DFT results

Formula & Symmetry & System & Theory & (+2/0) defect level above the top of the valence band [eV] & (+2/0) defect level below the bottom of the conduction band [eV] \\
\hline
ordered Hf₀.₂₅Ti₀.₇₅O₂ & P-1 & Ti(Hf) center & r²SCAN with HSE06 band edges & 0.72 & 3.34 \\